DFT results

Crystal & Symmetry & System & expt. & Functional & Remark & Result \\
\hline
Rb2CrF4 & P21/c & - & - & r2SCAN+U+rVV10 & - & density 3.89 g/cm³; ΔE vs. competing phases 90 meV per atom \\
CsCdI3 & P63/mmc & - & - & DFT (PBE) & - & density 4.54 g/cm³; ΔE vs. competing phases 40 meV per atom; cohesive energy 2.07 eV per atom \\
yttrium orthoferrite (YFeO$_3$) & #161 & - & - & r2SCAN meta-GGA & - & formation energy -2.8 eV per atom \\
cubic spinel MgV$_2$O$_4$ & - & - & - & DFT (PBE) & - & formation energy -2.4 eV per atom \\
Fe3CrO6 & Pc & - & - & r2SCAN+U & - & formation energy -1.9 eV per atom \\
LaHfCo6B4 & Pmmm & - & - & r2SCAN meta-GGA & the magnetic order is undecided & net magnetization 0.0 μB per atom \\
bismuth oxysulfide (Bi$_2$O$_2$S) & #58 & - & - & DFT (PBE) & - & net magnetization 0.0 μB per atom \\
La$_3$Ag$_3$Sb$_4$ & #220 & - & - & r2SCAN meta-GGA & - & formation energy -0.9 eV per atom \\
Cs$_3$BiF$_6$ & #223 & - & - & r2SCAN meta-GGA & - & density 4.00 g/cm³; cohesive energy 3.73 eV per atom \\
ScNiBN & #129 & - & - & DFT (PBE) & - & cell volume per atom 10 Å³ per atom \\
ordered Ba$_{0.5}$Sr$_{0.5}$S & #166 & - & - & r2SCAN meta-GGA & - & net magnetization 0.0 μB per atom \\
NaB$_2$F$_7$ & #5 & - & - & DFT (PBE) & - & formation energy -2.9 eV per atom \\
TlBi3O4Br2 & P4/mmm & - & - & r2SCAN+rVV10 & - & net magnetization 0.0 μB per atom \\
K2NiF4-type potassium tetrafluorocobaltate(II) & - & - & - & r2SCAN meta-GGA & - & largest atom-resolved magnetic moment 2.58 μ_B; volume magnetization μ$_{0M}$ 0.00 T \\
Cs2NbOBr5 & I4mm & - & - & r2SCAN meta-GGA & - & net magnetization 0.0 μB per atom \\
LaRh$_2$As$_2$ & #139 & - & - & r2SCAN meta-GGA & - & net magnetization 0.0 μB per atom \\
Heusler Ni$_2$TiGa & - & - & - & r2SCAN meta-GGA & - & density 7.87 g/cm³; ΔE vs. competing phases -42 meV per atom; cohesive energy 4.76 eV per atom; DOS at E$_F$ 0.84 per eV per atom \\
SrCu2O3 & Cmmm & - & - & r2SCAN meta-GGA & - & density 5.51 g/cm³; ΔE vs. competing phases 8 meV per atom; cohesive energy 4.56 eV per atom \\
TaBS & #194 & - & - & r2SCAN+rVV10 & - & net magnetization 0.0 μB per atom \\
Pb2MgF6 & I4/mmm & - & - & r2SCAN meta-GGA & - & formation energy -3.0 eV per atom \\
half-Heusler MgCuBi & - & - & - & DFT (PBE) & - & formation energy -0.1 eV per atom \\
LaPtIn2 & Cmcm & - & - & r2SCAN meta-GGA & - & density 9.84 g/cm³; ΔE vs. competing phases 4 meV per atom; cohesive energy 4.50 eV per atom; DOS at E$_F$ 0.67 per eV per atom \\
Ag$_5$AsO$_4$ & #82 & - & - & r2SCAN meta-GGA & - & net magnetization 0.0 μB per atom \\
terbium manganite (TbMnO$_3$) & #62 & - & - & r2SCAN+U & - & formation energy -3.1 eV per atom \\
Ti$_7$C$_2$O$_3$N$_2$ & #166 & - & - & r2SCAN meta-GGA & - & density 5.25 g/cm³; ΔE vs. competing phases 33 meV per atom; cohesive energy 6.77 eV per atom; DOS at E$_F$ 0.48 per eV per atom \\
dipotassium oxide (K$_2$O) & #136 & - & K2O (cubic, Fm-3m): formation enthalpy = -363 kJ/mol, or -1.25 eV/atom & DFT (PBE) & - & formation energy -1.0 eV per atom \\
KNaSeF6 & P21/m & - & - & r2SCAN meta-GGA & - & density 2.85 g/cm³; ΔE vs. competing phases 59 meV per atom; cohesive energy 3.42 eV per atom \\
NaNiF$_4$ & #14 & - & - & HSE06 hybrid DFT & - & calculated smallest direct band-gap energy E$_g$,dir 3.01 eV \\
potassium metaphosphate (KPO$_3$) & #62 & - & - & DD-r2SCANH & - & excess of the smallest direct bandgap over the fundamental bandgap at the DD-r2SCANH level 0.00 eV \\
Cs$_2$AgMgF$_6$ & #123 & u: 5.5, double counting: following, kelvin: 600 & - & PBEsol+DMFT at 600 K with U = 5.5 eV & - & magnetic-ion character at the poorer band edge in DMFT, set to 0 if gapless or if a wide band determines the gap 79 % \\
La(CN2)F & P21/m & - & - & r2SCAN meta-GGA & - & formation energy -1.9 eV per atom \\
RaMnSbAs & #129 & - & - & r2SCAN meta-GGA & - & cell volume per atom 29 Å³ per atom \\